Computed values

| Formula | Space group | Functional | Conduction-band effective mass [m_e] |
|---|---|---|---|
| triclinic C$_{7}$H$_{13}$N$_{3}$O$_{3}$ | P-1, #2 | r2SCAN+rVV10 | 4.10 |
| Sr2BiNbO6 | P4mm | r2SCAN | 2.60 |
| tetragonal SrCdIn$_{2}$Cl$_{6}$ | P4mm, #99 | r2SCAN+rVV10 | 0.59 |
| monoclinic Na$_{2}$ErSbTe$_{4}$ | P2/m, #10 | r2SCAN+rVV10 | 0.23 |